Simulation summary

cubic zinc dioxide, Pd at the Zn position, sublattice concentration 1/16
functional: AM05+SOC
total magnetization of the cell: 1.99 Bohr magnetons
maximum site-projected spin moment: 1.141 Bohr magnetons
largest orbital moment magnitude on any atom: 0.156 Bohr magnetons

beta′-molybdic oxide, La at the Mo position (site 2 of 2), sublattice concentration 1/8
functional: DFT (PBEsol)
ΔE_sub: 2.99 eV

Hg₂Cd₂STe₃ in Pmm2, neutral H interstitial defect, 32-atom cell, chemical potentials of the pure elements
functional: HSE06 hybrid DFT
remark: doubtful: it includes the strain energy of another functional's geometry
defect formation energy: 1.06 eV

Pd₃NbZr₄(110) surface in P4/mmm, 4.8 Å slab
functional: HSE06 hybrid DFT
theoretical energy gap: 0.00 eV